Calculated properties

Ag [Fm3̄m], pair of substitutional Ga and In atoms on the Ag sublattice, supercell size: 108 sites; PBEsol on rescaled r2SCAN geometries (remark: the same calculation in r2SCAN missed its lab check on indium's pairs in Cu and Ag); E_b of the most stable configuration found (E_b > 0 for attraction) -0.019 eV
single Pt adatom on free-standing graphene containing a reconstructed V2(555-777) divacancy; rev-vdW-DF2 on r2SCAN+rVV10 geometries (remark: the same calculation in r2SCAN+rVV10 missed its lab check); E_bind at the most favourable binding site, free-atom reference, positive when bound 2.74 eV; saddle-point energy for passing through, measured from the free-atom limit 0.30 eV; lowest-energy-site energy with respect to an adatom on the pristine monolayer -0.89 eV; energy change from an adatom on the pristine sheet to the transition state for crossing the sheet 2.16 eV
Sn/1H-MoSe₂ free-standing monolayer with a four-Se vacancy cluster made of two adjacent empty columns (one Sn atom); r2SCAN+rVV10 (remark: this method missed its lab check); E_bind at the most favourable binding site, free-atom reference, positive when bound 3.77 eV; saddle-point energy for passing through, measured from the free-atom limit -2.33 eV; E_f at the lowest-energy site (μ_Sn = bulk Sn) -0.38 eV; E_f of the penetration transition state (μ_Sn = bulk Sn) 1.06 eV; lowest-energy-site energy with respect to an adatom on the pristine monolayer -2.65 eV; energy change from an adatom on the pristine sheet to the transition state for crossing the sheet -1.21 eV
single iron atom on free-standing graphene with a divacancy whose 4 rim atoms alternate N, O, N, ...; HSE06+rVV10 on r2SCAN+rVV10 geometries (remark: the same calculation in r2SCAN+rVV10 missed its lab check); E_bind at the most favourable binding site, free-atom reference, positive when bound 3.33 eV; lowest-energy-site energy with respect to an adatom on the pristine monolayer -3.19 eV